According to PET-OMAD-S (machine-learned potential), SnAg<sub>2</sub>CaS<sub>4</sub> [I222] (remark: doubtful: it relaxed to a cell whose proportions differ from the given one's by over 8%) has a K<sub>0</sub> of 38 GPa.
At the MACE-MPA-0 (machine-learned potential) level, MnPd<sub>8</sub> [I4/mmm] shows a K<sub>0</sub> of 141 GPa.
According to SevenNet-l3i5 (machine-learned potential), ZnNi<sub>6</sub>Zr [P-6m2] has a K<sub>0</sub> of 185 GPa.
At the SevenNet-l3i5 (machine-learned potential) level, Bi<sub>2</sub>CdHf<sub>6</sub> [P-62m] (remark: doubtful: it relaxed to a cell whose proportions differ from the given one's by over 8%) shows a K<sub>0</sub> of 112 GPa.
At the EAM (force field) level, Co<sub>3</sub>FeTi<sub>4</sub> [I4/mmm] (I4/mmm order with 50% unlike pairs) shows a K<sub>0</sub> of 132 GPa.
At the HSE03 level, Fe<sub>2</sub>CdO<sub>4</sub> [Imma] shows a K<sub>0</sub> of 176 GPa.
According to PET-OMat-S (machine-learned potential), SrNiRuGe2 [I-4m2] has a K<sub>0</sub> of 76 GPa.
At the PET-OMat-S (machine-learned potential) level, Co<sub>2</sub>MgAsP [Fmm2] (Fmm2 order) shows a K<sub>0</sub> of 124 GPa.
According to EAM (force field), Ti2Co3Al3 [P4mm] has a K<sub>0</sub> of 102 GPa.
According to DFT-PBEsol, AgMo<sub>4</sub>GeC<sub>2</sub> [P-6m2] has a K<sub>0</sub> of 212 GPa.
At the PET-OMAD-S (machine-learned potential) level, GaZnPdPt [P4mm] shows a K<sub>0</sub> of 165 GPa.
According to DFT-PBEsol, GaKBr<sub>6</sub> [P1] has a K<sub>0</sub> of 5 GPa.
At the DFT-PBEsol level, RuV<sub>5</sub> [P4/mmm] shows a K<sub>0</sub> of 225 GPa.
At the DFT-PBEsol level, AlIn<sub>2</sub>F<sub>6</sub> [C2/m] shows a K<sub>0</sub> of 53 GPa.
According to DFT-PBEsol, Sn<sub>3</sub>Cu<sub>2</sub>Ni<sub>2</sub> [Amm2] has a K<sub>0</sub> of 101 GPa.
According to PET-OMat-S (machine-learned potential), AlNiNbTa [F-43m] (on the lattice of TaMoNiAl) has a K<sub>0</sub> of 188 GPa.
At the MACE-MPA-0 (machine-learned potential) level, InPdMg<sub>5</sub> [P4/mmm] shows a K<sub>0</sub> of 43 GPa.
At the MEAM (force field) level, NiCo<sub>2</sub>Fe<sub>5</sub> [R3m] shows a K<sub>0</sub> of 194 GPa.
At the DFT-r2SCAN level, ordered W<sub>0.5</sub>Mo<sub>0.5</sub>IrCo<sub>2</sub> [Amm2] shows a K<sub>0</sub> of 278 GPa.
At the DFT-PBEsol level, BaAuZn2Si [I4mm] shows a K<sub>0</sub> of 73 GPa.
According to MACE-MPA-0 (machine-learned potential), CuNi<sub>6</sub>Pt [P4/mmm] has a K<sub>0</sub> of 197 GPa.
According to SevenNet-l3i5 (machine-learned potential), LuSmSi [I4/mmm] has a K<sub>0</sub> of 70 GPa.
According to DFT-PBEsol, GaIn<sub>2</sub>RbI<sub>4</sub> [P2/m] has a K<sub>0</sub> of 17 GPa.
At the DFT (LDA) level, MgCa<sub>3</sub>O [Pm-3m] shows a K<sub>0</sub> of 49 GPa.
According to DFT-PBEsol, Lu6CN2 [C2/m] has a K<sub>0</sub> of 92 GPa.
At the PET-OMat-S (machine-learned potential) level, Al<sub>2</sub>Fe<sub>6</sub>N [P4/mmm] shows a K<sub>0</sub> of 141 GPa.
According to DFT-PBEsol, GaNb [Pnma] has a K<sub>0</sub> of 170 GPa.
According to DFT-PBEsol, Ag<sub>5</sub>Y<sub>2</sub>Si<sub>2</sub> [P4/mmm] (on the lattice of Y2Pd5Si2) has a K<sub>0</sub> of 169 GPa.
At the PET-OMAD-S (machine-learned potential) level, AlAg<sub>2</sub>AuSc<sub>4</sub> [R-3m] (on the lattice of Sc4AuAg2In) shows a K<sub>0</sub> of 79 GPa.
According to PET-OMat-S (machine-learned potential), MnPt<sub>5</sub> [P4/mmm] (remark: not the ground state) has a K<sub>0</sub> of 177 GPa.
At the DFT-PBEsol level, Fe<sub>5</sub>BGe<sub>2</sub> [I4/mcm] shows a K<sub>0</sub> of 180 GPa.
According to r2SCAN+D3(BJ), C<sub>4</sub>H<sub>12</sub>Br<sub>2</sub>CuN<sub>20</sub> [P4nc] has a K<sub>0</sub> of 18 GPa.